At the r2SCAN with spin–orbit coupling + Boltzmann transport level, LaCu2 (P6/mmm) (remark: the same calculation in r2SCAN missed its lab check) shows a ρ_ph along the a axis at 295 K of 16.7 μΩ·cm, a phonon-limited electrical resistivity along c at 295 K of 27.9 μΩ·cm and a ρ_ph,avg at 295 K (average over directions) of 19.2 μΩ·cm. At the HSE06 on r2SCAN geometries level, a Ga atom (bonded to 5 O; to 4 O without the defect; 3.28 Å from the defect) at an O vacancy holding one H (charge -1; as H on metal; the missing O was bonded to 2 In and 1 Zn; nearest metals In at 1.7 Å, In at 2.1 Å, Zn at 2.1 Å, In at 3.4 Å and In at 3.5 Å) in amorphous InGaZnO_x (In/Ga/Zn molar ratio 4/2/3) (remark: such values missed their lab check; a learned potential made the glass; metals trap two of the electrons, and in HSE06 such forms are almost never as stable as charge +1; the sign means little, as η is near 1) shows a ⁷¹Ga quadrupolar coupling constant C_Q of -17.9 MHz. At the LC-ωPBE-D3(BJ)/SMD//B3LYP-D4 with no outer waters level, the aqueous conversion of [Cu(C4H13N3)(H2O)2]²⁺ (square pyramidal, doublet, ligand bound by 3 amine N) to [Cu(C4H13N3)(H2O)]²⁺ (square planar, doublet, ligand bound by 3 amine N) (balanced by liquid water; ligand, in any protonation state: diethylenetriamine) (remark: not checked against measurements) shows a standard Gibbs free energy change at 25 °C of 6.8 kJ/mol. At the transition-state theory on PBE0-D3(BJ) with Lindemann falloff level, the gas-phase reaction Mo(acac)3 → Mo(acac)2(CH3) + CH3C(O)CHCO (acac: acetylacetonate) (remark: the same calculation in ωB97M-V missed its lab check on main-group rates; the saddle lies below the separated products; a bond opens before this saddle, over an unknown barrier) shows a log10 of the upper-bound first-order rate constant (s⁻¹) at 300 °C under 100 Pa of N2 of -9.9.